Computed values

Task: estimate the ωB97M-V/SMD//B3LYP-D4 result for the first intermediate formed when HF2⁻ cleaves the Si-Si bond of SiF3-SiH(SiH3)2 (a cluster model of silicon) in aqueous solution (3 further explicit waters, etchant at 1 mol/L, associative path; at this point: adduct).
Answer: Si-Si Wiberg bond order (bond to the leaving group) 0.87, intrinsic atomic orbital charge on the central Si 1.72 e and intrinsic atomic orbital charge on the leaving Si -0.10 e

Q: What does r2SCAN+rVV10 give for an antiparallel bilayer of H-WTe2 midway between AbA BaB and AbA CbC stacking (sites lettered from the bottom, anions in capitals) (remark: not checked against measurements)?
A: The energy relative to AbA BaB stacking is 36.25 meV per unit cell and the interlayer spacing between the facing atomic planes is 3.746 Å.

Task: estimate the ωB97M-V//r2SCAN+rVV10 result for aniline adsorbed on GaN(0001), with three Cl for every four top Ga atoms (coverage 0.95 per nm², intact) (remark: not checked against measurements; the slab has an unscreened polarization field; a bond of the surface opens).
Answer: adsorption energy (negative if bound) -0.85 eV

Q: What does DFT-r2SCAN give for Cd at an interstitial site (Cd_i) in hexagonal tantalum nitride (#187) (remark: not checked against measurements; a structure wasn't relaxed in its final electronic state; a lower, disordered structure isn't counted; it pushes an atom of Ta off its site)?
A: The solution energy (against bulk Cd) is 15.64 eV.

Q: What does LC-ωPBE-D3(BJ)/SMD//B3LYP-D4 with no outer waters give for the aqueous conversion of [Ta(C3H2O4)(C3H3O4)(OH)3]⁻ (distorted octahedral, singlet, ligand bound by 3 carboxyl O, protonated at carboxyl O) to [Ta(C3H2O4)2(OH)2]⁻ (octahedral, singlet, ligand bound by 4 carboxyl O) (balanced by liquid water; ligand, in any protonation state: malonate) (remark: not checked against measurements)?
A: The standard Gibbs energy change at 25 °C is -19.2 kJ/mol.

Q: What does rev-vdW-DF2 give for the reaction Hf(N(CH3)2)2(Cp)* → Hf(N(CH3)2)(Cp)* + N(CH3)2* on Si-terminated HfSi(210) (axes b < c < a)?
A: The Hf-N distance in the transition state (breaking bond) is 3.20 Å, the magnitude of the transition state's imaginary frequency (rigid slab) is 81 cm-1, the net Bader charge on the adsorbate in the transition state is -0.12 e and the zero-point correction to the forward barrier is -0.05 eV.

Task: estimate the HSE06-D3(BJ)//r2SCAN+rVV10 result for the reaction Y-O-H* + LaCp3 → Y-O-La(C5H5)2* + CpH (next cycle's ligand exchange; following O-H* + YCp3 → O-Y(C5H5)2* + CpH and then O-Y(C5H5)2* + H2O → O-Y(C5H5)(OH)* + CpH and then O-Y(C5H5)(OH)* + H2O → O-Y(OH)2* + CpH; the grafted Y is bonded to three O and one OH of the surface) on SiO2(101) (α-cristobalite, 4.9 single silanols/nm²) (1.63 nm² cell) (remark: a surface group had already gained or lost an atom, unlike in the equation; the starting fragment isn't quite the equation's).
Answer: calculated gap of the thin slab with its surface states (before the step) 6.60 eV, highest occupied level of the slab (before the step, relative to vacuum) -7.75 eV, lowest unoccupied level of the slab (before the step, relative to vacuum) -1.15 eV, calculated gap of the thin slab with its surface states (at the transition state) 3.80 eV, calculated gap of the thin slab with its surface states (after the step, with any gaseous product gone) 4.23 eV and highest occupied level of the slab (after the step, with any gaseous product gone, relative to vacuum) -5.65 eV

Q: What does DFT-PBEsol give for Ru48Al12O40 in the amorphous state (melt-quenched) (remark: its elements have begun to separate, so it may depend on the cell's size; a learned potential made the glass)?
A: The shortest distance from Al to the nearest Al is 2.56 Å, the shortest distance from Al to the nearest O is 1.70 Å, the shortest distance from Al to the nearest Ru is 2.83 Å, the shortest distance from O to the nearest O is 2.31 Å, the shortest distance from O to the nearest Ru is 1.81 Å and the shortest distance from Ru to the nearest Ru is 2.30 Å.

Q: What does RPBE//rev-vdW-DF2 give for the reaction N2H4* + F* → NH2NH* + HF* on the Hf/N-terminated HfN(100) surface (remark: freeing the products takes more than this barrier; a lower minimum lies just before the saddle; probably too high; no saddle, and the path may rise further; a reactant or product has no intact minimum)?
A: The energy of the proposed path's top above the separately adsorbed reactants is 1.43 eV.

Task: estimate the DFT-r2SCAN result for an isolated Rh atom dissolved interstitially in an amorphous Si-rich SiN:H dielectric (H atomic fraction 13%) (charge 0, mean over cells' lowest sites) (remark: the glass is a bond-switching model).
Answer: net spin moment 1 μB

Task: estimate the DFT-HSE06 result for Mn at an interstitial site (Mn_i) in tungstenite (tungsten disulfide) (#194) (with the pure elements as reservoirs) (remark: a lower state may be missing; a hybrid suits this metal reservoir poorly; not checked against measurements).
Answer: formation energy with Fermi level at valence band top (charge 0) 2.20 eV

Q: What does ωB97M-V/C-PCM//B3LYP-D4 give for NH2O⁻ attack on GeH2(SiH3)–H (molecular model of SiGe) in water with rupture of the Ge–H bond (3 further explicit waters, etchant at 1 mol/L, associative path) (remark: this method missed its lab check)?
A: The Gibbs energy of the reactant complex relative to the separated reactants (25 °C) is 37.8 kJ/mol, the Gibbs energy of the intermediate relative to the separated reactants (adduct, 25 °C) is 78.4 kJ/mol, the Gibbs energy of the second transition state relative to the separated reactants (Ge-H breaks and H transfer, 25 °C) is 118.2 kJ/mol and the Gibbs energy of the product complex relative to the separated reactants (25 °C) is 19.3 kJ/mol.

Task: estimate the r2SCAN+rVV10 result for Cu substituting for Hf (Cu_Hf) in 1T-hafnium disulfide.
Answer: distance from the Cu atom to its nearest neighbour, S (charge +1) 2.21 Å, displacement of the Cu atom from the lattice site (charge +1) 1.13 Å, distance from the Cu atom to its nearest neighbour, S (charge 0) 2.34 Å, displacement of the Cu atom from the lattice site (charge 0) 0.02 Å, distance from the Cu atom to its nearest neighbour, S (charge -2) 2.42 Å and displacement of the Cu atom from the lattice site (charge -2) 0.01 Å

Task: estimate the RPBE result for a single O adatom on Ni(100) (remark: not checked against measurements).
Answer: adsorption energy from the free atom (negative if bound) -5.202 eV

Task: estimate the BEEF-vdW on rescaled rev-vdW-DF2 geometries result for migration of the P atom deeper into Nb at its (110) surface (1.6 P atoms/nm², from its most stable site on the surface to that 2.15 to 4.3 Å deep) (remark: not checked against measurements).
Answer: overall barrier (without zero-point energy) 3.49 eV

Task: estimate the DFT-r2SCAN result for a Ga atom (bonded to 4 O at 1.84 to 1.89 Å) (the lower in coupling of 2 such) in amorphous In-Ga-Zn oxide (In:Ga:Zn = 1:4:1) (defect-free, quenched sample 3) (remark: such values missed their lab check; a learned potential made the glass).
Answer: quadrupole coupling C_Q of ⁷¹Ga 10.1 MHz and field-gradient asymmetry η 0.09